Calculated properties

Q: What does DFT (r2SCAN) give for Pd5Bi2 (C2/m)?
A: The stiffness matrix element C46 is -3.7 GPa.

Q: What does r2SCAN+rVV10 give for monoclinic ordered Ba₁.₅Sr₀.₅Pt (C2/m, #12)?
A: The stiffness matrix element C46 is 3.6 GPa.

Q: What does r2SCAN+rVV10 give for triclinic C₁₄H₂₄AuKN₂O₆S₂ (P1̄, #2)?
A: The stiffness matrix element C45 is -0.4 GPa, the stiffness matrix element C46 is 0.5 GPa and the stiffness matrix element C56 is 0.0 GPa.

Task: estimate the DFT (r2SCAN) result for monoclinic AgCuO₂ (P2₁/c, #14).
Answer: stiffness matrix element C46 -13.5 GPa

Q: What does r2SCAN+rVV10 give for BaAg2SnSe2S2 (C2)?
A: The stiffness matrix element C11 is 60.9 GPa, the stiffness matrix element C12 is 31.5 GPa, the stiffness matrix element C13 is 34.2 GPa, the stiffness matrix element C22 is 51.1 GPa, the stiffness matrix element C23 is 33.6 GPa and the stiffness matrix element C33 is 72.6 GPa.

Task: estimate the r2SCAN+rVV10 result for monoclinic Ba₆P₂N (P2₁/c, #14).
Answer: stiffness matrix element C44 19.7 GPa, stiffness matrix element C55 15.9 GPa, stiffness matrix element C66 15.9 GPa, stiffness matrix element C15 0.1 GPa, stiffness matrix element C25 -1.1 GPa and stiffness matrix element C35 4.8 GPa

Task: estimate the r2SCAN+rVV10 result for monoclinic Co₂VS₃ (P2₁/m, #11).
Answer: stiffness matrix element C11 45.1 GPa, stiffness matrix element C12 14.1 GPa, stiffness matrix element C13 32.1 GPa, stiffness matrix element C22 144 GPa, stiffness matrix element C23 18.1 GPa and stiffness matrix element C33 107 GPa

Q: What does DFT (r2SCAN) give for orthorhombic MgCoCrS₄ (Imma, #74)?
A: The stiffness matrix element C44 is 49.8 GPa, the stiffness matrix element C55 is 53.7 GPa and the stiffness matrix element C66 is 24.6 GPa.

Q: What does r2SCAN+rVV10 give for triclinic C₁₀H₁₆O₄ (P1̄, #2)?
A: The stiffness matrix element C11 is 36.1 GPa, the stiffness matrix element C12 is 11.1 GPa, the stiffness matrix element C13 is 11.7 GPa, the stiffness matrix element C22 is 26.2 GPa, the stiffness matrix element C23 is 9.3 GPa and the stiffness matrix element C33 is 23.8 GPa.

Q: What does DFT (r2SCAN) give for CuRhSnSe4 (Imma)?
A: The stiffness matrix element C44 is 46.1 GPa, the stiffness matrix element C55 is 44.0 GPa and the stiffness matrix element C66 is 29.1 GPa.

Task: estimate the r2SCAN+rVV10 result for monoclinic Y₂Te (C2/m, #12).
Answer: stiffness matrix element C11 88.7 GPa, stiffness matrix element C12 43.6 GPa, stiffness matrix element C13 50.6 GPa, stiffness matrix element C22 111 GPa, stiffness matrix element C23 25.5 GPa and stiffness matrix element C33 84.4 GPa

Q: What does DFT (r2SCAN) give for tetragonal CaZr₄Pd₅ (P4/mmm, #123)?
A: The stiffness matrix element C11 is 137 GPa, the stiffness matrix element C12 is 87.5 GPa, the stiffness matrix element C13 is 90.1 GPa, the stiffness matrix element C33 is 157 GPa, the stiffness matrix element C44 is 26.4 GPa and the stiffness matrix element C66 is 42.4 GPa.

Task: estimate the r2SCAN+U result for triclinic Mn₃(P₂O₇)₂ (P1̄, #2).
Answer: stiffness matrix element C11 120 GPa, stiffness matrix element C12 46.7 GPa, stiffness matrix element C13 39.4 GPa, stiffness matrix element C22 60.1 GPa, stiffness matrix element C23 29.4 GPa and stiffness matrix element C33 103 GPa

Q: What does DFT (r2SCAN) give for monoclinic HfZr₆In₅ (P2/m, #10)?
A: The stiffness matrix element C46 is 24.6 GPa.

Task: estimate the DFT (r2SCAN) result for La3Ni2In3 (C2/m).
Answer: stiffness matrix element C11 93.1 GPa, stiffness matrix element C12 57.3 GPa, stiffness matrix element C13 19.7 GPa, stiffness matrix element C22 102 GPa, stiffness matrix element C23 48.4 GPa and stiffness matrix element C33 109 GPa

Task: estimate the DFT (r2SCAN) result for orthorhombic Fe₅CoGa₂ (Pbam, #55).
Answer: stiffness matrix element C11 300 GPa, stiffness matrix element C12 59.8 GPa, stiffness matrix element C13 141 GPa, stiffness matrix element C22 288 GPa, stiffness matrix element C23 141 GPa and stiffness matrix element C33 200 GPa